Calculations on an individual Cu adatom at the Ag(111) B-step with triangular microfacets with r²SCAN+rVV10 (remark: this method missed its lab check on barriers) yield an Ed on the upper terrace (hop mechanism) of 0.076 eV, an Ed for hopping along the lower side of the step edge of 0.309 eV, an interlayer hopping barrier Ea, upper step edge → lower terrace of 0.446 eV, an Ehrlich–Schwoebel barrier for hopping (step-descent saddle energy minus terrace saddle energy) of 0.377 eV, an activation energy for step descent via the exchange mechanism, starting at the upper edge of 0.118 eV and a ΔEES for the exchange mechanism, ETS(descent) − ETS(terrace) of 0.049 eV. With r²SCAN+rVV10, we obtain for Rh/Nb(110), single adatom at a close-packed step (remark: this method missed its lab check on barriers; the program warned about an electronic state; the slab's magnetism may be an artefact) an Ed on the upper terrace (hop mechanism) of 0.466 eV, an Ed for hopping along the lower side of the step edge of 0.459 eV, an interlayer hopping barrier Ea, upper step edge → lower terrace of 1.355 eV, an Ehrlich–Schwoebel barrier for hopping (step-descent saddle energy minus terrace saddle energy) of 0.990 eV, an activation energy for step descent via the exchange mechanism, starting at the upper edge of 0.521 eV and a ΔEES for the exchange mechanism, ETS(descent) − ETS(terrace) of 0.155 eV. Calculations on Bi/Mo(110), single adatom at a close-packed step with r²SCAN+rVV10 (remark: this method missed its lab check on barriers; the slab's magnetism may be an artefact) yield an Ed on the upper terrace (hop mechanism) of 0.541 eV, an Ed for hopping along the lower side of the step edge of 0.441 eV, an interlayer hopping barrier Ea, upper step edge → lower terrace of 0.816 eV, an Ehrlich–Schwoebel barrier for hopping (step-descent saddle energy minus terrace saddle energy) of 0.556 eV, an activation energy for step descent via the exchange mechanism, starting at the upper edge of 1.054 eV and a ΔEES for the exchange mechanism, ETS(descent) − ETS(terrace) of 0.794 eV. With RPBE, we obtain for a single Ru adatom at a B step (with a triangular microfacet) of Ru(0001), with Ta in every third edge site (remark: the same calculation in r2SCAN+rVV10 missed its lab check on barriers; the added element's arrangement is assumed) an Ed on the upper terrace (hop mechanism) of 0.717 eV, an Ed for hopping along the lower side of the step edge of 0.668 eV, an interlayer hopping barrier Ea, upper step edge → lower terrace of 0.827 eV, an Ehrlich–Schwoebel barrier for hopping (step-descent saddle energy minus terrace saddle energy) of 0.053 eV, an activation energy for step descent via the exchange mechanism, starting at the upper edge of 0.652 eV and a ΔEES for the exchange mechanism, ETS(descent) − ETS(terrace) of -0.122 eV. With RPBE, we obtain for an individual Sb adatom at the Hf(0001) B-step with triangular microfacets (remark: the same calculation in r2SCAN+rVV10 missed its lab check on barriers) an Ed on the upper terrace (hop mechanism) of 0.122 eV, an Ed for hopping along the lower side of the step edge of 0.374 eV and a ΔEES for the exchange mechanism, ETS(descent) − ETS(terrace) of 0.117 eV. With RPBE, we obtain for a single Sn adatom at an A step (with a square microfacet) of Ir(111) (remark: the same calculation in r2SCAN+rVV10 missed its lab check on barriers) an Ed on the upper terrace (hop mechanism) of 0.128 eV, an Ed for hopping along the lower side of the step edge of 0.530 eV, an interlayer hopping barrier Ea, upper step edge → lower terrace of 0.114 eV and an Ehrlich–Schwoebel barrier for hopping (step-descent saddle energy minus terrace saddle energy) of 0.012 eV.